{"formula": "Sc5NbGa6", "sg": "C2/m, monoclinic", "xc": "r2SCAN meta-GGA", "d_NN(Nb–Ga) [Å]": 2.84, "d_NN(Sc–Ga) [Å]": 2.87}
{"formula": "C10H16ClN", "sg": "P21, monoclinic", "xc": "r2SCAN+rVV10", "d_NN(H–N) [Å]": 1.05, "d_NN(C–H) [Å]": 1.08, "shortest C–C distance [Å]": 1.39, "d_NN(H–Cl) [Å]": 2.00}
{"formula": "Ag2Au2Zn7", "sg": "Imm2, orthorhombic", "xc": "r2SCAN meta-GGA", "d_NN(Au–Zn) [Å]": 2.56, "shortest Zn–Zn distance [Å]": 2.61, "d_NN(Ag–Zn) [Å]": 2.67}
{"formula": "TlBaSCl", "sg": "R3m", "xc": "r2SCAN+rVV10", "d_NN(Ba–S) [Å]": 3.09, "d_NN(Tl–S) [Å]": 3.09, "d_NN(Ba–Cl) [Å]": 3.10}
{"formula": "Co5(TeO3)4Br2", "sg": "C2/c", "xc": "r2SCAN+U+rVV10", "d_NN(Te–O) [Å]": 1.84, "d_NN(Co–O) [Å]": 2.01, "d_NN(Co–Br) [Å]": 2.63}
{"formula": "Rb3SbSe4", "sg": "I-43m, cubic", "xc": "r2SCAN+rVV10", "d_NN(Sb–Se) [Å]": 2.51, "d_NN(Rb–Se) [Å]": 3.36}
{"formula": "Ca3Pt2Zn3", "sg": "Pnma, orthorhombic", "xc": "r2SCAN meta-GGA", "d_NN(Pt–Zn) [Å]": 2.53, "d_NN(Ca–Zn) [Å]": 2.96, "d_NN(Ca–Pt) [Å]": 3.02}
{"formula": "LaAu2O4", "sg": "I41/a", "xc": "r2SCAN meta-GGA", "d_NN(Au–O) [Å]": 2.08, "d_NN(La–O) [Å]": 2.52}